Computed values

α-cristobalite SiO$_{2}$(101) with single silanols (one OH per surface Si) at 4.9 per nm², reaction O-SiMe2(NMe2)* + MeOH → O-SiMe2(OMe)* + HNMe2 (co-reactant's ligand exchange; following O-H* + SiMe2(NMe2)2 → O-SiMe2(NMe2)* + HNMe2; the grafted Si is bonded to one O of the surface), in-plane supercell area 1.63 nm² / RPBE//r2SCAN+rVV10 (remark: r2SCAN+rVV10 missed its lab check on barriers; a higher saddle may lie on the way; the by-product is still bonded) / activation energy of the reverse reaction starting from the adsorbed products 0.21 eV
silicon (100)-(2×1) with a single fluorine on each dimer atom, etch step (*Si)2(*SiF)Si• + SF6(g) → (*Si)2(*SiF)SiF + SF5(g) (the dangling bond taking F from SF6), 1.18 nm² slab cell / r2SCAN+rVV10 (remark: this method missed its lab check on barriers; its electronic state is in doubt; semilocal DFT tends to lower or remove radicals' barriers) / E$_{a}$,rev (from the adsorbed products) 1.92 eV